First-principles data

With hybrid DFT (HSE06), we obtain for a neutral H vacancy (2-fold site) in K2AlH5 [#123] (32-atom host supercell, chemical potentials taken from the elemental phases) a defect formation enthalpy ΔH_f of 1.39 eV.
Calculations on a neutral Zn vacancy in Zr2AuZn [#123] (32-atom host supercell, chemical potentials taken from the elemental phases) with PET-OMat-S (machine-learned potential) yield a defect formation enthalpy ΔH_f of 1.90 eV.
Calculations on a neutral O vacancy (site 1 of 2) in BaMoO3 [#194] (40-atom host supercell, chemical potentials taken from the elemental phases) with DFT (r2SCAN) yield a defect formation enthalpy ΔH_f of 6.08 eV.
With hybrid DFT (HSE06), we obtain for a neutral Li-on-Al antisite in Li2PtAl [F-43m] (64-atom cell, from the pure elements) (remark: doubtful: it includes the strain energy of another functional's geometry) a defect formation enthalpy ΔH_f of 1.08 eV.